Simulation summary

| crystal | symmetry | system | theory | remark | result |
|---|---|---|---|---|---|
| rhombohedral perovskite LaAlO3 | - | substitutional Au impurity at the La site | HSE06 | spin-orbit coupling matters here, and is left out; less sure for a partly filled d or f shell; r2SCAN misplaces the host's 4f levels; the host's gap may be too narrow | (3−/2−) level relative to the valence band maximum 5.02 eV; (3−/2−) level's depth below the conduction band minimum 0.45 eV |
| BN | F-43m | substitutional Fe impurity at the B site, net spin 0 μB at charge +1 and 1 μB at charge 0, in a metastable form at charge 0 | HSE06 | a lower electronic state was found | (0/+) level relative to the valence band maximum 1.99 eV; (0/+) level's depth below the conduction band minimum 3.80 eV |